First-principles data

With rev-vdW-DF2, we obtain for an ordered monolayer of the thiol C6H6S (R-SH → RS* + ½ H2, R = phenyl) on bare Rh(111) surface (surface density 4.02 molecules per nm², 2 in each cell) (remark: this kind of calculation missed its lab check; a ring has leant over, and binds through its carbons) a ML thickness (top atom of uncoated substrate to top atom of film, leaving out H) of 4.9 angstrom.
Calculations on an ordered monolayer of the amine C10H6F17N (R-NH2 → RNH2*, R = 1H,1H,2H,2H-perfluorodecyl) on bare Cu(110) (3.72 molecules per nm², 2 per cell) with rev-vdW-DF2 (remark: this kind of calculation missed its lab check) yield a ML thickness (top atom of uncoated substrate to top atom of film, leaving out H) of 14.4 angstrom.